formula; case; theory; remark; result
adsorbed SiH₄ reacting with adsorbed F to give adsorbed SiH₃ plus adsorbed HF on the Si-terminated (101̄2) surface of TaSi₂ precovered with 15.7 F per nm²; surface cell area 1.53 nm²; harmonic transition-state theory on rev-vdW-DF2; "this method missed its lab check on clean surfaces' barriers; the surface itself rearranges; the layer rearranges into a lower form than its reference; the layer has a lower arrangement that the search missed; the search may have missed a lower arrangement of the layer; may include a further rebuilding of the surface; a lower path, on which other bonds change too, may exist"; 300 °C reverse rate constant per site at unit coverages, log10(k/s⁻¹) -0.8
bare Ni(111) surface; "surface Ni atom (bonded to H and 9 Ni; level with the adsorbate-free surface's top heavy atom; one of 2 alike) beside the adsorbed product of the step SiH4 → SiH3* + H*, areal coverage of 1.20 per square nanometer"; r2SCAN ΔSCF on r2SCAN+rVV10 geometries; "its lab check passed, but had no case like this; its calibration, in a metal, may not carry over; the product may have lower forms; about the mean of a spin-split line"; Ni 2p3/2 core-level binding energy (CLBE, Fermi-level reference, aligned to one measured peak) 851.92 eV